{"formula": "Pr3CuSi2", "sg": "No. 62", "xc": "r2SCAN", "rigidity modulus [GPa]": 40, "modulus of elasticity [GPa]": 101}
{"formula": "Rb4SrI6", "sg": "R-3c", "xc": "HSE06", "calculated minimum vertical gap between the valence and conduction bands [eV]": 4.83}